Computed values

Calculations on monoclinic Ga2AlBP4 in Cm, No. 8 with PBEsol (remark: doubtful) yield an orientationally averaged electronic relative permittivity εr,∞ of 10.38 and a static refractive index n(0) averaged over directions of 3.222.
With PBEsol, we obtain for triclinic ordered Hf0.5Zr0.25Ti0.25O2 in P1, No. 1 an orientationally averaged electronic relative permittivity εr,∞ of 5.572 and a static refractive index n(0) averaged over directions of 2.361.
Calculations on ScCu3In2O6 in C2/m with PBEsol (remark: doubtful) yield an orientationally averaged electronic relative permittivity εr,∞ of 5.645.
Calculations on tetragonal NaPb2LaTi4O12 in P-42m, No. 111 with PBE yield an orientationally averaged electronic relative permittivity εr,∞ of 7.492 and a static refractive index n(0) averaged over directions of 2.737.
Calculations on Sr2TeSe in P4/mmm with PBEsol yield an orientationally averaged electronic relative permittivity εr,∞ of 5.862 and a static refractive index n(0) averaged over directions of 2.421.
With PBE, we obtain for monoclinic InGaScAlO6 in Cm, No. 8 an orientationally averaged electronic relative permittivity εr,∞ of 4.011 and a static refractive index n(0) averaged over directions of 2.003.
With PBE, we obtain for cubic Ti4NiPt3Si4 in P-43m, No. 215 (remark: doubtful) an orientationally averaged electronic relative permittivity εr,∞ of 19.40 and a static refractive index n(0) averaged over directions of 4.405.
Calculations on alpha-NaH2N in Fddd with PBEsol yield an orientationally averaged electronic relative permittivity εr,∞ of 2.631 and a static refractive index n(0) averaged over directions of 1.622.
With PBE, we obtain for ZnCd5S6 in P31m (remark: doubtful) an orientationally averaged electronic relative permittivity εr,∞ of 6.093 and a static refractive index n(0) averaged over directions of 2.468.
With LDA, we obtain for trigonal YSc2F9 in P-3m1, No. 164 an orientationally averaged electronic relative permittivity εr,∞ of 2.155, a static refractive index n(0) averaged over directions of 1.468 and a Δn (ne − no) of 0.003.
Calculations on tetragonal AsF5 in I4/m, No. 87 with PBE+D3(BJ) yield an orientationally averaged electronic relative permittivity εr,∞ of 2.089, a static refractive index n(0) averaged over directions of 1.445 and a Δn (ne − no) of 0.092.
With PBE, we obtain for cubic ordered Na0.75Li0.25H in Pm-3m, No. 221 an orientationally averaged electronic relative permittivity εr,∞ of 3.271.
Calculations on tetragonal Sn3ZnO4 in I4mm, No. 107 with PBE+D3(BJ) yield an orientationally averaged electronic relative permittivity εr,∞ of 7.465.
With PBE, we obtain for YGaAlN3 in Cc an orientationally averaged electronic relative permittivity εr,∞ of 5.855.
With LDA, we obtain for ScCu2InO4 in P-3m1 (remark: doubtful) an orientationally averaged electronic relative permittivity εr,∞ of 5.738 and a static refractive index n(0) averaged over directions of 2.395.
With PBEsol, we obtain for orthorhombic ordered Ba0.5Sr0.5ZrO3 in Pmm2, No. 25 an orientationally averaged electronic relative permittivity εr,∞ of 4.772 and a static refractive index n(0) averaged over directions of 2.184.
With PBEsol, we obtain for tetragonal ordered Hf0.5Zr2.5N4 in I-4, No. 82 an orientationally averaged electronic relative permittivity εr,∞ of 7.255 and a static refractive index n(0) averaged over directions of 2.694.
With PBEsol, we obtain for triclinic ordered In2Te1.5S1.5 in P1, No. 1 (remark: doubtful) an orientationally averaged electronic relative permittivity εr,∞ of 8.805 and a static refractive index n(0) averaged over directions of 2.967.
Calculations on BaSrTiSnO6 in I-4 with PBEsol yield an orientationally averaged electronic relative permittivity εr,∞ of 5.141, a static refractive index n(0) averaged over directions of 2.267 and a Δn (ne − no) of 0.007.
Calculations on rhombohedral ordered In0.5Ga1.5O3 in R3, No. 146 with PBE yield an orientationally averaged electronic relative permittivity εr,∞ of 4.713 and a static refractive index n(0) averaged over directions of 2.171.
Calculations on double perovskite LiBa2ReO6 with PBEsol yield an orientationally averaged electronic relative permittivity εr,∞ of 4.860.
Calculations on chalcopyrite CuAlS2 with PBE yield an orientationally averaged electronic relative permittivity εr,∞ of 6.684 and a static refractive index n(0) averaged over directions of 2.585. As measured, it has a refractive index of 2.4 (chalcopyrite).
Calculations on orthorhombic ordered Hf0.25Zr0.25Ti0.5O2 in C222, No. 21 with PBEsol yield an orientationally averaged electronic relative permittivity εr,∞ of 5.508 and a static refractive index n(0) averaged over directions of 2.347.
Calculations on cubic Ca2HfGeO6 in Fm-3m, No. 225 with PBEsol yield an orientationally averaged electronic relative permittivity εr,∞ of 4.295, a static refractive index n(0) averaged over directions of 2.072 and a Δn (ne − no) of 0.000.
With PBEsol, we obtain for orthorhombic NaLi2C3 in Imm2, No. 44 an orientationally averaged electronic relative permittivity εr,∞ of 2.962 and a static refractive index n(0) averaged over directions of 1.721.
Calculations on rhombohedral GaLuO3 in R3c, No. 161 with PBEsol yield an orientationally averaged electronic relative permittivity εr,∞ of 4.331, a static refractive index n(0) averaged over directions of 2.081 and a Δn (ne − no) of -0.041.
Calculations on cubic LiCaH3 in Pm-3m, No. 221 with LDA (remark: doubtful) yield an orientationally averaged electronic relative permittivity εr,∞ of 5.712 and a static refractive index n(0) averaged over directions of 2.390.
With PBEsol, we obtain for RbNa3Li4O4 in Pm an orientationally averaged electronic relative permittivity εr,∞ of 3.169 and a static refractive index n(0) averaged over directions of 1.780.
With PBEsol, we obtain for triclinic CsTlO in P-1, No. 2 an orientationally averaged electronic relative permittivity εr,∞ of 5.256 and a static refractive index n(0) averaged over directions of 2.293.
With PBE, we obtain for hexagonal ordered MgSe0.5Te0.5 in P-6m2, No. 187 (remark: doubtful) an orientationally averaged electronic relative permittivity εr,∞ of 7.868 and a static refractive index n(0) averaged over directions of 2.805.
Calculations on LiGaC in F-43m with PBEsol (remark: doubtful) yield an orientationally averaged electronic relative permittivity εr,∞ of 8.682 and a static refractive index n(0) averaged over directions of 2.947.
With PBEsol, we obtain for trigonal Cs3Sr2PbCl9 in P-3m1, No. 164 an orientationally averaged electronic relative permittivity εr,∞ of 2.868, a static refractive index n(0) averaged over directions of 1.694 and a Δn (ne − no) of -0.006.